First-principles data

Within r2SCAN meta-GGA, the (10-13) surface of RbK2Na6Sb3 (rubidium potassium sodium antimonide) (P-3m1) is found to have a surface energy per unit area of 0.37 J/m^2.
Within DFT (PBEsol), the (30-31) surface of BaCoPd4 (P-6m2) is found to have a surface energy per unit area of 1.34 J/m^2.
a Li6Mn2ON2S(30-2) slab (Pc) was studied in r2SCAN meta-GGA, where its surface energy per unit area equals 0.79 J/m^2.
The (10-11) surface of TlAg2IO6 (R-3) was studied in r2SCAN+rVV10, where its surface energy per unit area equals 0.91 J/m^2.
a Be4As2S(11-21) slab (P3m1) was studied in r2SCAN+rVV10 (remark: may be polar), where its surface energy per unit area equals 0.91 J/m^2.
an intermetallic Ta2Co3Ni(02-21) slab (R-3m) was studied in r2SCAN meta-GGA, where its surface energy per unit area equals 2.77 J/m^2.
Within r2SCAN meta-GGA, an intermetallic LiTiPtAl(111) slab (F-43m) (remark: may be polar) is found to have a surface energy per unit area of 1.75 J/m^2.
Within r2SCAN meta-GGA, a Hg3Cd4Te6I2(01-11) slab (P3m1) (remark: perhaps lowered by a distortion) is found to have a surface energy per unit area of 0.21 J/m^2.